DFT results

r2SCAN+rVV10 run on BaLaIr [#166] finished: ε_1 at 633 nm = 2.8, imaginary part of the dielectric constant at a wavelength of 633 nm = 8.3
r2SCAN meta-GGA run on La2Os2Ge2C [#12] finished: ε_1 at 633 nm = 7.9, imaginary part of the dielectric constant at a wavelength of 633 nm = 15